At the PBEsol level, CuIn<sub>2</sub>PSe<sub>2</sub> (space group I-4m2) shows a volume per atom of 24.5 Å^3/atom.
At the M05-2X level, S<sub>3</sub>Se<sub>5</sub> (space group P1) (at 8 GPa) shows a calculated electronic band gap of 3.89 eV.
At the HSE06+D3(BJ) level, BrCl<sub>2</sub>OV (space group C2/m) shows a calculated electronic band gap of 1.95 eV.
According to r2SCAN, CMo<sub>3</sub>N<sub>3</sub>Nb (space group P3m1) has a density of states within about 0.2 eV of the Fermi energy of 0.309 states/eV per atom.
At the r2SCAN level, Sc<sub>3</sub>RuCu<sub>2</sub> intermetallic (space group P4/mmm) shows an electron-phonon resistivity at 300 K of 14.7 μΩ·cm.
According to SOGGA, Ti<sub>2</sub>Cr intermetallic (space group Cmcm) has a density of states within about 0.2 eV of the Fermi energy of 1.462 states/eV per atom.
According to M06-HF, AgInSnTe<sub>3</sub>Se (space group P1, #1) has a calculated electronic band gap of 5.99 eV.
According to HISS, C<sub>6</sub>Si<sub>5</sub>Ti (space group P3m1) (remark: without LO-TO splitting) has a maximum zone-center phonon frequency (no LO-TO splitting) of 969 cm⁻¹.